calcium vanadium oxide Ca₂VO₄ (P2₁/c) by r²SCAN+U -> energy offset ΔE to the next same-spin valence band 0.00 eV
C6H12MnN8O4 (P-1) by r²SCAN+rVV10 -> energy offset ΔE to the next same-spin valence band 0.20 eV